Calculated properties

When the (010) surface of Ge5S2Te3 (Cm) (4.0 Å film) is calculated with GGA-PBEsol, the surface energy σ is 0.24 J/m2.